InGaZnO4 in a low-density amorphous state at 5.53 g/cm³, O atom (bonded to 1 In, 2 Ga and 1 Zn at 1.90 to 2.19 Å), defect-free quenched configuration #2 | HSE06 on r2SCAN geometries (remark: such values missed their lab check; a learned potential made the glass) | ¹⁷O quadrupolar coupling constant C_Q: 3.46 MHz